Relaxed structures from a DFT study of these cases:
- a Ga vacancy with added H near the interface of pseudomorphic Al0.25Ga0.75N on GaN(0001)
- a Ga vacancy near the interface of pseudomorphic Al0.25Ga0.75N on GaN(0001)

They can include metastable forms and reference structures, such as a clean host or a free molecule. Learned potentials proposed many of the starting structures, and made any amorphous part.

A periodic cell (Al20Ga139HN160, charge +2), relaxed in r2SCAN:
320
Lattice="12.7344 0 0 0 11.0283 0 0 0 25.7721" pbc="T T T"
N 0.001 1.839 0.716
N 3.185 1.837 0.671
N 6.368 1.839 0.715
N 9.552 1.838 0.67
N 1.591 4.594 0.716
N 4.778 4.594 0.715
N 7.959 4.594 0.714
N 11.145 4.594 0.715
N 0.002 7.352 0.671
N 3.185 7.353 0.715
N 6.369 7.351 0.67
N 9.552 7.353 0.714
N 1.595 10.107 0.715
N 4.775 10.107 0.715
N 7.962 10.107 0.714
N 11.142 10.108 0.715
Ga 1.6 0.921 1.338
Ga 4.773 0.921 1.337
Ga 7.967 0.921 1.336
Ga 11.14 0.921 1.337
Ga 0.003 3.675 1.349
Ga 3.186 3.669 1.337
Ga 6.37 3.675 1.348
Ga 9.553 3.669 1.337
Ga 1.59 6.435 1.337
Ga 4.783 6.435 1.336
Ga 7.957 6.435 1.337
Ga 11.15 6.435 1.337
Ga 0.003 9.183 1.337
Ga 3.187 9.189 1.348
Ga 6.37 9.183 1.336
Ga 9.554 9.19 1.348
N 1.592 0.92 3.295
N 4.772 0.92 3.294
N 7.959 0.92 3.293
N 11.139 0.92 3.295
N 3.182 3.674 3.294
N 6.365 3.676 3.301
N 9.549 3.674 3.294
N 12.733 3.676 3.302
N 1.588 6.434 3.295
N 4.775 6.435 3.294
N 7.955 6.435 3.293
N 11.143 6.435 3.294
N 3.182 9.19 3.302
N 6.365 9.188 3.293
N 9.549 9.191 3.301
N 12.733 9.188 3.295
Ga 3.181 1.838 3.935
Ga 6.364 1.837 3.93
Ga 9.548 1.838 3.934
Ga 12.731 1.837 3.932
Ga 1.589 4.596 3.931
Ga 4.771 4.596 3.93
Ga 7.957 4.596 3.93
Ga 11.138 4.596 3.931
Ga 3.18 7.351 3.931
Ga 6.364 7.352 3.933
Ga 9.548 7.351 3.93
Ga 12.731 7.352 3.934
Ga 1.588 10.109 3.932
Ga 4.773 10.11 3.931
Ga 7.955 10.11 3.93
Ga 11.14 10.11 3.931
N 3.181 1.839 5.888
N 6.365 1.839 5.885
N 9.549 1.839 5.887
N 12.733 1.839 5.886
N 1.59 4.597 5.886
N 4.773 4.597 5.885
N 7.957 4.597 5.884
N 11.141 4.597 5.885
N 3.181 7.354 5.886
N 6.365 7.354 5.886
N 9.549 7.353 5.884
N 12.732 7.354 5.888
N 1.589 10.111 5.886
N 4.774 10.111 5.886
N 7.957 10.111 5.885
N 11.141 10.111 5.886
Ga 1.592 0.92 6.526
Ga 4.776 0.92 6.524
Ga 7.959 0.92 6.523
Ga 11.143 0.92 6.525
Ga 0 3.677 6.524
Ga 3.183 3.677 6.524
Ga 6.367 3.677 6.523
Ga 9.55 3.678 6.523
Ga 1.592 6.434 6.524
Ga 4.775 6.434 6.523
Ga 7.959 6.434 6.522
Ga 11.142 6.434 6.524
Ga 0 9.192 6.525
Ga 3.184 9.191 6.525
Ga 6.367 9.192 6.523
Ga 9.551 9.191 6.523
N 1.587 0.92 8.478
N 4.771 0.922 8.476
N 7.954 0.923 8.475
N 11.138 0.921 8.477
N 3.178 3.678 8.475
N 6.363 3.679 8.476
N 9.546 3.679 8.475
N 12.731 3.677 8.478
N 1.587 6.435 8.476
N 4.77 6.436 8.475
N 7.955 6.436 8.473
N 11.138 6.435 8.476
N 3.179 9.193 8.479
N 6.362 9.194 8.476
N 9.547 9.193 8.477
N 12.73 9.193 8.478
Ga 3.178 1.84 9.116
Ga 6.362 1.84 9.116
Ga 9.545 1.841 9.114
Ga 12.729 1.838 9.118
Ga 1.587 4.597 9.117
Ga 4.768 4.597 9.113
Ga 7.955 4.599 9.114
Ga 11.136 4.597 9.114
Ga 3.177 7.353 9.116
Ga 6.362 7.354 9.111
Ga 9.544 7.353 9.114
Ga 12.729 7.354 9.114
Ga 1.585 10.111 9.119
Ga 4.771 10.113 9.116
Ga 7.953 10.113 9.114
Ga 11.138 10.112 9.117
N 3.179 1.84 11.066
N 6.363 1.839 11.069
N 9.547 1.841 11.064
N 12.73 1.837 11.071
N 1.59 4.599 11.07
N 4.767 4.597 11.063
N 7.957 4.601 11.067
N 11.138 4.598 11.065
N 3.178 7.353 11.068
N 6.363 7.355 11.061
N 9.546 7.352 11.067
N 12.73 7.355 11.065
N 1.586 10.112 11.072
N 4.773 10.114 11.069
N 7.954 10.116 11.065
N 11.141 10.114 11.07
Ga 1.591 0.921 11.714
Ga 4.771 0.923 11.713
Ga 7.957 0.924 11.712
Ga 11.137 0.923 11.713
Ga 3.18 3.676 11.712
Ga 6.363 3.68 11.696
Ga 9.549 3.678 11.708
Ga 12.732 3.677 11.701
Ga 1.587 6.435 11.712
Ga 4.772 6.433 11.703
Ga 7.954 6.437 11.709
Ga 11.14 6.434 11.708
Ga 3.182 9.192 11.703
Ga 6.366 9.193 11.704
Ga 9.546 9.193 11.697
Ga 12.731 9.191 11.713
N 6.358 3.681 13.636
N 12.731 3.676 13.645
N 3.182 9.191 13.648
N 9.544 9.196 13.638
N 1.618 0.936 13.67
N 4.741 0.94 13.67
N 7.985 0.944 13.67
N 11.106 0.94 13.67
N 3.176 3.64 13.669
N 9.551 3.647 13.659
N 4.795 6.447 13.654
N 11.17 6.447 13.659
N 1.555 6.452 13.669
N 7.925 6.453 13.671
N 6.367 9.165 13.656
N 12.729 9.157 13.671
Al 3.178 1.838 14.276
Ga 6.364 1.847 14.289
Al 9.545 1.848 14.274
Ga 12.73 1.838 14.288
Ga 1.586 4.596 14.287
Ga 4.769 4.596 14.285
Ga 7.955 4.604 14.302
Ga 11.139 4.596 14.286
Ga 3.182 7.351 14.285
Al 6.356 7.356 14.268
Ga 9.542 7.35 14.301
Al 12.725 7.354 14.271
Ga 1.589 10.108 14.289
Ga 4.777 10.109 14.287
Ga 7.956 10.115 14.286
Ga 11.136 10.11 14.289
N 6.206 7.44 16.12
N 3.178 1.835 16.17
N 9.557 1.838 16.17
N 0.006 1.875 16.243
N 6.357 1.862 16.243
N 7.924 4.402 16.189
N 1.559 4.574 16.244
N 4.793 4.573 16.242
N 11.182 4.574 16.242
N 0.013 7.354 16.169
N 3.168 7.383 16.241
N 9.723 7.485 16.186
N 1.626 10.09 16.244
N 4.745 10.096 16.242
N 7.993 10.104 16.243
N 11.128 10.116 16.244
Al 3.188 9.186 16.85
Ga 1.598 0.92 16.855
Ga 4.762 0.925 16.859
Ga 7.965 0.934 16.852
Ga 11.148 0.936 16.86
Al 0.003 3.673 16.851
Ga 3.178 3.665 16.855
Al 6.346 3.676 16.858
Ga 9.557 3.687 16.859
Ga 1.588 6.42 16.862
Ga 4.788 6.419 16.863
Ga 11.143 6.42 16.862
Ga 0.003 9.185 16.854
Ga 6.389 9.185 16.863
Al 9.554 9.214 16.856
H 7.958 6.433 17.831
N 0.001 3.675 18.741
N 6.358 3.675 18.744
N 3.185 9.188 18.738
N 9.551 9.2 18.743
N 1.624 0.936 18.809
N 4.739 0.939 18.81
N 7.992 0.943 18.807
N 11.113 0.941 18.811
N 3.181 3.636 18.809
N 9.556 3.638 18.81
N 1.559 6.447 18.811
N 4.802 6.448 18.812
N 11.181 6.448 18.811
N 0 9.151 18.807
N 6.369 9.16 18.812
N 7.929 6.452 18.856
Ga 0.003 1.845 19.419
Al 3.181 1.837 19.417
Ga 6.365 1.842 19.417
Al 9.553 1.837 19.415
Ga 1.585 4.588 19.42
Ga 4.775 4.589 19.422
Ga 7.952 4.567 19.412
Ga 11.152 4.589 19.422
Al 0.004 7.352 19.415
Ga 3.18 7.358 19.418
Al 6.344 7.365 19.412
Ga 9.574 7.373 19.412
Ga 1.598 10.105 19.415
Ga 4.767 10.108 19.417
Ga 7.965 10.113 19.42
Ga 11.142 10.11 19.417
N 3.184 1.837 21.304
N 9.552 1.838 21.303
N 0.002 7.352 21.303
N 6.369 7.351 21.297
N 0.002 1.875 21.375
N 6.368 1.875 21.373
N 1.56 4.575 21.375
N 4.807 4.575 21.376
N 7.926 4.576 21.366
N 11.177 4.576 21.376
N 3.185 7.389 21.373
N 9.552 7.39 21.366
N 1.626 10.089 21.371
N 4.744 10.089 21.372
N 7.993 10.091 21.374
N 11.112 10.09 21.372
Ga 1.599 0.921 21.976
Ga 4.77 0.922 21.977
Ga 7.967 0.923 21.977
Ga 11.137 0.923 21.976
Al 0.002 3.675 21.979
Ga 3.184 3.667 21.979
Al 6.368 3.675 21.976
Ga 9.552 3.668 21.975
Ga 1.587 6.436 21.977
Ga 4.783 6.436 21.976
Ga 7.955 6.436 21.975
Ga 11.151 6.437 21.976
Ga 0.002 9.182 21.975
Al 3.185 9.189 21.977
Ga 6.369 9.183 21.975
Al 9.553 9.19 21.975
N 1.627 0.937 23.934
N 4.742 0.938 23.934
N 7.994 0.938 23.934
N 11.108 0.938 23.934
N 3.184 3.635 23.935
N 9.551 3.636 23.932
N 0.001 3.675 23.873
N 6.368 3.675 23.87
N 1.558 6.452 23.934
N 4.811 6.452 23.932
N 7.925 6.452 23.93
N 11.178 6.453 23.933
N 0.001 9.149 23.933
N 6.368 9.149 23.932
N 3.184 9.189 23.87
N 9.552 9.189 23.869
Ga 0.001 1.84 24.532
Al 3.184 1.836 24.542
Ga 6.367 1.841 24.532
Al 9.551 1.837 24.541
Ga 1.589 4.592 24.533
Ga 4.779 4.592 24.531
Ga 7.956 4.592 24.531
Ga 11.146 4.592 24.531
Al 0.001 7.351 24.541
Ga 3.184 7.355 24.531
Al 6.368 7.351 24.54
Ga 9.552 7.355 24.531
Ga 1.596 10.105 24.532
Ga 4.772 10.106 24.531
Ga 7.963 10.106 24.53
Ga 11.14 10.106 24.531

A periodic cell (Al20Ga139HN160, charge +2), relaxed in r2SCAN:
320
Lattice="12.7344 0 0 0 11.0283 0 0 0 25.7721" pbc="T T T"
N 0.004 1.837 0.714
N 3.187 1.835 0.669
N 6.371 1.838 0.712
N 9.554 1.836 0.668
N 1.594 4.591 0.714
N 4.781 4.592 0.712
N 7.961 4.592 0.712
N 11.147 4.592 0.713
N 0.004 7.349 0.668
N 6.372 7.349 0.666
N 3.188 7.351 0.713
N 9.554 7.351 0.712
N 1.597 10.105 0.714
N 4.778 10.105 0.712
N 7.964 10.105 0.712
N 11.144 10.105 0.713
Ga 1.601 0.919 1.336
Ga 4.774 0.919 1.335
Ga 7.968 0.92 1.335
Ga 11.142 0.919 1.335
Ga 0.004 3.673 1.347
Ga 3.187 3.667 1.335
Ga 6.372 3.673 1.347
Ga 9.554 3.668 1.336
Ga 1.591 6.433 1.335
Ga 4.785 6.433 1.335
Ga 7.958 6.433 1.335
Ga 11.152 6.434 1.336
Ga 0.004 9.182 1.336
Ga 3.188 9.187 1.347
Ga 6.371 9.181 1.335
Ga 9.555 9.187 1.347
N 1.595 0.919 3.294
N 4.775 0.919 3.293
N 7.962 0.919 3.292
N 11.141 0.919 3.293
N 0.001 3.675 3.3
N 3.185 3.673 3.292
N 6.368 3.675 3.3
N 9.552 3.673 3.293
N 1.591 6.434 3.293
N 4.778 6.433 3.292
N 7.958 6.434 3.292
N 11.145 6.433 3.293
N 0.001 9.187 3.293
N 3.185 9.189 3.3
N 6.368 9.187 3.292
N 9.552 9.189 3.3
Ga 0 1.836 3.93
Ga 3.184 1.837 3.933
Ga 6.367 1.836 3.929
Ga 9.551 1.837 3.933
Ga 1.593 4.595 3.929
Ga 4.774 4.595 3.93
Ga 7.96 4.595 3.93
Ga 11.142 4.595 3.93
Ga 0 7.352 3.933
Ga 3.184 7.351 3.93
Ga 6.367 7.352 3.933
Ga 9.55 7.35 3.93
Ga 1.591 10.109 3.93
Ga 4.776 10.109 3.93
Ga 7.958 10.109 3.93
Ga 11.143 10.109 3.93
N 0 1.837 5.886
N 3.184 1.838 5.887
N 6.367 1.838 5.885
N 9.551 1.838 5.887
N 1.592 4.595 5.885
N 4.775 4.595 5.885
N 7.959 4.595 5.885
N 11.143 4.595 5.885
N 0 7.352 5.887
N 3.184 7.352 5.885
N 6.367 7.352 5.887
N 9.551 7.352 5.885
N 1.591 10.109 5.886
N 4.776 10.109 5.885
N 7.958 10.11 5.885
N 11.143 10.109 5.886
Ga 1.593 0.918 6.524
Ga 4.777 0.918 6.524
Ga 7.96 0.918 6.524
Ga 11.144 0.918 6.524
Ga 0.001 3.675 6.524
Ga 3.185 3.676 6.524
Ga 6.368 3.676 6.523
Ga 9.552 3.676 6.523
Ga 1.593 6.432 6.524
Ga 4.776 6.433 6.524
Ga 7.96 6.433 6.523
Ga 11.143 6.433 6.523
Ga 0.001 9.19 6.524
Ga 3.185 9.19 6.524
Ga 6.368 9.19 6.524
Ga 9.552 9.19 6.524
N 1.589 0.92 8.477
N 4.773 0.921 8.477
N 7.956 0.921 8.477
N 11.14 0.92 8.478
N 3.181 3.678 8.476
N 6.365 3.678 8.478
N 9.549 3.678 8.476
N 12.733 3.677 8.479
N 1.589 6.435 8.477
N 4.772 6.435 8.477
N 7.956 6.435 8.476
N 11.14 6.435 8.476
N 3.18 9.192 8.479
N 6.364 9.192 8.477
N 9.548 9.192 8.479
N 12.731 9.192 8.478
Ga 3.18 1.84 9.115
Ga 6.363 1.839 9.117
Ga 9.547 1.84 9.115
Ga 12.731 1.838 9.118
Ga 1.59 4.597 9.117
Ga 4.77 4.598 9.115
Ga 7.957 4.598 9.114
Ga 11.139 4.597 9.114
Ga 3.179 7.353 9.116
Ga 6.363 7.354 9.115
Ga 9.547 7.352 9.114
Ga 12.73 7.353 9.114
Ga 1.587 10.111 9.118
Ga 4.772 10.112 9.117
Ga 7.954 10.112 9.116
Ga 11.139 10.111 9.118
N 3.18 1.84 11.065
N 6.364 1.838 11.071
N 9.548 1.84 11.066
N 12.731 1.836 11.071
N 1.591 4.598 11.07
N 4.769 4.598 11.068
N 7.959 4.598 11.068
N 11.139 4.598 11.067
N 3.179 7.352 11.07
N 6.364 7.354 11.067
N 9.547 7.351 11.069
N 12.73 7.355 11.066
N 1.585 10.112 11.072
N 4.773 10.113 11.07
N 7.953 10.114 11.071
N 11.14 10.112 11.073
Ga 1.591 0.921 11.713
Ga 4.771 0.923 11.712
Ga 7.958 0.923 11.714
Ga 11.138 0.922 11.714
Ga 3.181 3.675 11.712
Ga 6.364 3.68 11.697
Ga 9.55 3.678 11.709
Ga 12.732 3.677 11.701
Ga 1.587 6.435 11.712
Ga 4.771 6.434 11.707
Ga 7.956 6.434 11.708
Ga 11.141 6.434 11.709
Ga 3.18 9.192 11.701
Ga 6.363 9.193 11.708
Ga 9.546 9.19 11.699
Ga 12.731 9.19 11.714
N 6.362 3.681 13.64
N 12.733 3.675 13.646
N 3.179 9.191 13.647
N 9.542 9.193 13.644
N 1.619 0.937 13.67
N 4.741 0.939 13.669
N 7.986 0.942 13.672
N 11.107 0.938 13.671
N 3.18 3.641 13.669
N 9.554 3.645 13.663
N 11.169 6.448 13.664
N 1.556 6.452 13.67
N 4.8 6.452 13.665
N 7.925 6.452 13.672
N 6.363 9.159 13.666
N 12.727 9.156 13.673
Al 6.36 7.355 14.248
Al 3.179 1.839 14.276
Ga 6.363 1.845 14.29
Al 9.546 1.845 14.277
Ga 12.732 1.838 14.29
Ga 1.589 4.596 14.289
Ga 4.771 4.595 14.287
Ga 7.959 4.602 14.302
Ga 11.142 4.596 14.288
Ga 9.541 7.345 14.305
Ga 3.176 7.354 14.287
Al 12.726 7.352 14.276
Ga 1.586 10.11 14.289
Ga 4.769 10.113 14.286
Ga 7.954 10.114 14.289
Ga 11.134 10.108 14.291
N 6.313 7.385 16.149
N 3.179 1.835 16.169
N 9.56 1.832 16.173
N 0.004 1.876 16.244
N 6.353 1.858 16.244
N 7.929 4.39 16.196
N 1.564 4.576 16.244
N 4.8 4.574 16.244
N 11.183 4.576 16.245
N 0.018 7.351 16.171
N 3.187 7.385 16.242
N 9.709 7.482 16.199
N 1.622 10.09 16.244
N 4.742 10.086 16.242
N 7.987 10.102 16.246
N 11.117 10.108 16.245
H 7.147 6.906 16.503
Al 0.006 3.677 16.848
Al 3.181 9.186 16.846
Ga 1.598 0.92 16.852
Ga 4.756 0.915 16.854
Ga 7.962 0.934 16.851
Ga 11.148 0.934 16.862
Ga 3.179 3.663 16.852
Al 6.347 3.667 16.859
Ga 9.56 3.686 16.86
Ga 1.592 6.431 16.854
Ga 4.763 6.418 16.86
Ga 11.146 6.431 16.858
Ga -0.001 9.182 16.851
Ga 6.37 9.21 16.86
Al 9.544 9.213 16.862
N 0.004 3.675 18.74
N 6.362 3.67 18.747
N 3.182 9.188 18.737
N 9.553 9.199 18.749
N 1.625 0.937 18.808
N 4.739 0.935 18.808
N 7.993 0.939 18.808
N 11.116 0.939 18.811
N 3.184 3.636 18.808
N 9.561 3.632 18.812
N 1.562 6.449 18.808
N 4.802 6.449 18.806
N 11.187 6.448 18.811
N 0.001 9.151 18.806
N 6.364 9.16 18.807
N 7.933 6.45 18.979
Ga 0.005 1.845 19.417
Al 3.183 1.837 19.413
Ga 6.365 1.838 19.414
Al 9.554 1.833 19.414
Ga 1.589 4.59 19.414
Ga 4.779 4.589 19.416
Ga 7.957 4.584 19.386
Ga 11.154 4.59 19.417
Al 0.007 7.352 19.412
Ga 3.18 7.359 19.414
Al 6.349 7.362 19.397
Ga 9.561 7.359 19.388
Ga 1.598 10.106 19.412
Ga 4.763 10.108 19.414
Ga 7.964 10.108 19.416
Ga 11.143 10.108 19.416
N 3.186 1.835 21.302
N 9.555 1.834 21.303
N 0.007 7.351 21.302
N 6.368 7.351 21.305
N 0.005 1.874 21.373
N 6.368 1.87 21.371
N 1.563 4.574 21.372
N 4.809 4.573 21.372
N 7.932 4.566 21.374
N 11.181 4.573 21.374
N 3.187 7.387 21.371
N 9.563 7.389 21.375
N 1.628 10.088 21.37
N 4.745 10.087 21.371
N 7.994 10.09 21.372
N 11.117 10.091 21.372
Ga 1.601 0.919 21.974
Ga 4.769 0.92 21.974
Ga 7.968 0.923 21.974
Ga 11.142 0.921 21.975
Al 0.006 3.672 21.976
Ga 3.184 3.664 21.974
Al 6.365 3.668 21.969
Ga 9.558 3.663 21.971
Ga 1.589 6.433 21.974
Ga 4.778 6.429 21.972
Ga 7.96 6.433 21.959
Ga 11.159 6.434 21.972
Ga 0.005 9.181 21.974
Al 3.186 9.187 21.974
Ga 6.371 9.188 21.972
Al 9.557 9.194 21.97
N 1.629 0.936 23.932
N 4.744 0.936 23.931
N 7.997 0.936 23.931
N 11.111 0.936 23.932
N 3.187 3.633 23.932
N 9.554 3.634 23.931
N 0.004 3.673 23.87
N 6.372 3.673 23.865
N 7.929 6.45 23.924
N 1.561 6.45 23.931
N 4.814 6.45 23.93
N 11.181 6.451 23.931
N 0.004 9.148 23.931
N 6.37 9.147 23.929
N 3.186 9.188 23.869
N 9.554 9.187 23.866
Ga 0.004 1.839 24.531
Al 3.186 1.835 24.54
Ga 6.37 1.838 24.529
Al 9.554 1.834 24.539
Ga 1.592 4.59 24.531
Ga 4.782 4.589 24.528
Ga 7.959 4.591 24.528
Ga 11.151 4.59 24.53
Al 6.372 7.349 24.535
Al 0.005 7.351 24.539
Ga 3.185 7.355 24.529
Ga 9.554 7.353 24.528
Ga 1.598 10.105 24.531
Ga 4.773 10.105 24.529
Ga 7.966 10.104 24.529
Ga 11.144 10.104 24.53

A periodic cell (Al20Ga139HN160, charge +3, net moment 1 μB), relaxed in r2SCAN:
320
Lattice="12.7344 0 0 0 11.0283 0 0 0 25.7721" pbc="T T T"
N -0.001 1.84 0.715
N 3.183 1.838 0.671
N 6.367 1.841 0.716
N 9.55 1.839 0.672
N 1.59 4.594 0.716
N 4.777 4.595 0.716
N 7.957 4.595 0.714
N 11.143 4.595 0.715
N -0.001 7.352 0.671
N 3.184 7.354 0.716
N 6.368 7.352 0.67
N 9.55 7.354 0.714
N 1.593 10.108 0.715
N 4.774 10.108 0.716
N 7.96 10.108 0.716
N 11.14 10.108 0.715
Ga 1.598 0.922 1.335
Ga 4.771 0.922 1.335
Ga 7.965 0.922 1.335
Ga 11.138 0.922 1.335
Ga 0.001 3.676 1.346
Ga 3.185 3.67 1.335
Ga 6.369 3.676 1.347
Ga 9.551 3.671 1.335
Ga 1.587 6.436 1.335
Ga 4.782 6.436 1.336
Ga 7.955 6.436 1.336
Ga 11.148 6.436 1.335
Ga 0 9.184 1.335
Ga 3.185 9.19 1.346
Ga 6.368 9.183 1.335
Ga 9.551 9.189 1.347
N 1.592 0.921 3.292
N 4.772 0.92 3.293
N 7.959 0.92 3.293
N 11.139 0.92 3.292
N 3.183 3.675 3.293
N 6.367 3.677 3.301
N 9.549 3.675 3.294
N 12.733 3.677 3.299
N 1.589 6.435 3.292
N 4.777 6.435 3.294
N 7.956 6.435 3.295
N 11.142 6.435 3.294
N 3.182 9.191 3.3
N 6.366 9.188 3.294
N 9.549 9.19 3.301
N 12.733 9.189 3.292
Ga 3.18 1.838 3.931
Ga 6.364 1.838 3.928
Ga 9.547 1.839 3.931
Ga 12.731 1.837 3.928
Ga 1.589 4.596 3.928
Ga 4.771 4.596 3.929
Ga 7.957 4.597 3.932
Ga 11.138 4.596 3.929
Ga 3.18 7.352 3.928
Ga 6.364 7.353 3.935
Ga 9.547 7.351 3.932
Ga 12.731 7.353 3.931
Ga 1.587 10.111 3.928
Ga 4.773 10.11 3.929
Ga 7.954 10.11 3.929
Ga 11.14 10.11 3.928
N 0.001 1.838 5.881
N 3.183 1.838 5.883
N 6.367 1.838 5.883
N 9.552 1.838 5.884
N 1.593 4.596 5.881
N 4.775 4.596 5.885
N 7.96 4.597 5.89
N 11.143 4.595 5.884
N 0.001 7.353 5.884
N 3.184 7.352 5.883
N 6.369 7.352 5.892
N 9.55 7.352 5.89
N 1.592 10.11 5.881
N 4.776 10.11 5.883
N 7.959 10.11 5.884
N 11.144 10.11 5.883
Ga 1.593 0.918 6.521
Ga 4.776 0.919 6.52
Ga 7.96 0.92 6.518
Ga 11.146 0.919 6.519
Ga 0.003 3.675 6.519
Ga 3.183 3.675 6.519
Ga 6.367 3.675 6.52
Ga 9.554 3.675 6.519
Ga 1.594 6.432 6.519
Ga 4.774 6.433 6.52
Ga 7.961 6.433 6.526
Ga 11.146 6.433 6.519
Ga 0.003 9.191 6.52
Ga 3.184 9.191 6.52
Ga 6.367 9.193 6.521
Ga 9.553 9.193 6.519
N 1.592 0.919 8.473
N 4.773 0.92 8.471
N 7.959 0.92 8.47
N 11.145 0.92 8.471
N 0.002 3.676 8.472
N 3.182 3.676 8.471
N 6.366 3.674 8.478
N 9.553 3.674 8.476
N 1.593 6.432 8.47
N 4.773 6.434 8.477
N 7.959 6.434 8.497
N 11.146 6.434 8.475
N 0.002 9.191 8.471
N 3.182 9.191 8.473
N 6.365 9.193 8.477
N 9.553 9.194 8.478
Ga 0.002 1.837 9.113
Ga 3.181 1.839 9.111
Ga 6.364 1.831 9.11
Ga 9.552 1.832 9.107
Ga 1.593 4.596 9.112
Ga 4.768 4.593 9.108
Ga 7.96 4.579 9.096
Ga 11.147 4.593 9.107
Ga 0.006 7.355 9.107
Ga 3.177 7.354 9.11
Ga 6.353 7.361 9.096
Ga 9.566 7.36 9.095
Ga 1.59 10.112 9.115
Ga 4.769 10.114 9.111
Ga 7.957 10.115 9.108
Ga 11.15 10.114 9.11
N 0.003 1.836 11.065
N 3.182 1.839 11.061
N 6.367 1.831 11.063
N 9.552 1.833 11.057
N 1.595 4.598 11.065
N 4.769 4.594 11.059
N 7.962 4.588 11.087
N 11.147 4.594 11.058
N 0.005 7.356 11.056
N 3.182 7.353 11.062
N 6.363 7.356 11.086
N 9.559 7.354 11.086
N 1.59 10.111 11.068
N 4.773 10.112 11.062
N 7.957 10.116 11.06
N 11.15 10.112 11.062
Ga 7.96 6.433 11.51
Ga 1.593 0.918 11.711
Ga 4.768 0.92 11.708
Ga 7.961 0.925 11.712
Ga 11.148 0.92 11.707
Ga 0.007 3.672 11.698
Ga 3.178 3.671 11.711
Ga 6.345 3.663 11.691
Ga 9.575 3.66 11.7
Ga 1.592 6.433 11.707
Ga 4.753 6.422 11.702
Ga 11.169 6.422 11.699
Ga 0.003 9.19 11.711
Ga 3.181 9.191 11.702
Ga 6.365 9.216 11.703
Ga 9.553 9.217 11.69
N 9.575 3.624 13.647
N 0.003 3.676 13.643
N 6.345 3.661 13.626
N 4.781 6.442 13.648
N 11.2 6.439 13.646
N 3.182 9.188 13.647
N 6.36 9.184 13.649
N 9.554 9.219 13.626
N 1.622 0.935 13.668
N 4.735 0.939 13.664
N 7.989 0.942 13.67
N 11.12 0.939 13.663
N 3.182 3.64 13.668
N 1.562 6.447 13.663
N -0.001 9.153 13.67
N 7.93 6.451 13.989
Ga 0.005 1.84 14.29
Al 3.178 1.84 14.277
Ga 6.354 1.824 14.294
Al 9.561 1.824 14.277
Ga 7.962 4.468 14.274
Ga 1.592 4.594 14.29
Ga 4.768 4.593 14.294
Ga 11.152 4.59 14.291
Al 0.016 7.351 14.277
Ga 3.167 7.352 14.295
Al 6.262 7.413 14.257
Ga 9.664 7.414 14.273
Ga 1.591 10.11 14.292
Ga 4.76 10.122 14.295
Ga 7.957 10.116 14.295
Ga 11.155 10.124 14.293
H 7.905 6.466 15.035
N 6.18 7.461 16.118
N 3.176 1.839 16.171
N 9.56 1.831 16.171
N 0.005 1.876 16.244
N 6.351 1.862 16.246
N 7.928 4.344 16.184
N 1.56 4.576 16.245
N 4.795 4.574 16.245
N 11.183 4.573 16.243
N 0.011 7.35 16.17
N 3.171 7.383 16.247
N 9.754 7.506 16.183
N 1.621 10.09 16.246
N 4.735 10.101 16.247
N 7.987 10.104 16.246
N 11.119 10.108 16.246
Al 3.182 9.186 16.849
Ga 1.596 0.919 16.854
Ga 4.753 0.922 16.86
Ga 7.961 0.936 16.855
Ga 11.148 0.931 16.86
Al 0.007 3.672 16.851
Ga 3.173 3.665 16.856
Al 6.328 3.662 16.87
Ga 9.58 3.666 16.872
Ga 1.586 6.429 16.86
Ga 4.771 6.418 16.874
Ga 11.167 6.414 16.872
Ga -0.001 9.181 16.853
Ga 6.375 9.204 16.873
Al 9.545 9.233 16.87
N -0.001 3.676 18.743
N 3.18 9.189 18.742
N 1.622 0.938 18.811
N 4.735 0.94 18.814
N 7.989 0.942 18.811
N 11.112 0.94 18.814
N 3.179 3.638 18.812
N 9.56 3.632 18.816
N 6.353 3.671 18.751
N 1.556 6.449 18.813
N 4.793 6.448 18.818
N 11.184 6.447 18.816
N 6.362 9.167 18.818
N 9.549 9.205 18.75
N 12.732 9.151 18.81
N 7.927 6.451 19.016
Ga 0.001 1.846 19.418
Al 3.178 1.839 19.417
Ga 6.361 1.838 19.421
Al 9.552 1.833 19.418
Ga 1.584 4.591 19.419
Ga 4.773 4.591 19.427
Ga 7.953 4.559 19.402
Ga 11.151 4.59 19.426
Al 0.004 7.353 19.417
Ga 3.173 7.36 19.419
Al 6.329 7.374 19.409
Ga 9.578 7.375 19.401
Ga 1.594 10.106 19.414
Ga 4.759 10.112 19.419
Ga 7.96 10.112 19.425
Ga 11.142 10.111 19.419
N 3.18 1.839 21.308
N 9.55 1.836 21.308
N 0 7.353 21.307
N 6.357 7.357 21.306
N -0.001 1.876 21.377
N 6.364 1.873 21.378
N 1.557 4.577 21.377
N 4.804 4.576 21.381
N 7.925 4.568 21.373
N 11.175 4.576 21.38
N 3.179 7.39 21.377
N 9.556 7.394 21.373
N 1.622 10.091 21.374
N 4.738 10.092 21.377
N 7.989 10.093 21.38
N 11.11 10.092 21.376
Ga 1.595 0.922 21.975
Ga 4.765 0.923 21.977
Ga 7.963 0.924 21.978
Ga 11.136 0.923 21.976
Al -0.001 3.675 21.979
Ga 3.179 3.668 21.978
Al 6.363 3.674 21.976
Ga 9.55 3.667 21.976
Ga 1.583 6.436 21.977
Ga 4.775 6.436 21.977
Ga 7.951 6.437 21.96
Ga 11.149 6.437 21.975
Ga -0.001 9.184 21.975
Al 3.18 9.19 21.976
Ga 6.364 9.188 21.976
Al 9.55 9.193 21.975
N 1.623 0.939 23.935
N 4.738 0.939 23.936
N 7.99 0.94 23.937
N 11.106 0.939 23.936
N 3.18 3.637 23.937
N 9.548 3.637 23.935
N 6.364 3.676 23.873
N 12.732 3.676 23.874
N 1.555 6.453 23.936
N 4.806 6.453 23.936
N 7.922 6.453 23.926
N 11.174 6.453 23.935
N 3.18 9.191 23.873
N 6.364 9.152 23.935
N 9.548 9.191 23.872
N 12.732 9.151 23.935
Al 3.18 1.838 24.54
Ga 6.364 1.842 24.531
Al 9.548 1.839 24.54
Ga 12.731 1.842 24.53
Ga 1.585 4.593 24.531
Ga 4.776 4.593 24.53
Ga 7.953 4.595 24.527
Ga 11.143 4.593 24.53
Ga 3.18 7.356 24.53
Al 6.365 7.352 24.537
Ga 9.546 7.355 24.527
Al 12.731 7.352 24.54
Ga 1.592 10.107 24.53
Ga 4.769 10.107 24.53
Ga 7.96 10.107 24.53
Ga 11.136 10.107 24.53
